Computed values

clean amorphous HfO2, reaction Ru(tmm)(CO)3 → Ru(tmm)(CO)2* + CO (Ru(tmm)(CO)3 = tricarbonyl(trimethylenemethane)ruthenium) at a full inhibitor layer of butanethiol (bound by BuSH → C4H9S* + H*; 0.8 per nm²), A = 1.19 nm², P = 10 Pa
functional: transition-state theory on HSE06-D3(BJ)//r²SCAN+rVV10
remark: not checked against measurements; from a constrained structure, not a true saddle; one patch of a glass that a learned potential made; with estimated vibrations
base-10 logarithm of the per-site net rate in s⁻¹ at 150 °C, assuming no competing reactions: -14.2
base-10 logarithm of the per-site net rate in s⁻¹ at 250 °C, assuming no competing reactions: -10.6
base-10 logarithm of the per-site net rate in s⁻¹ at 350 °C, assuming no competing reactions: -9.0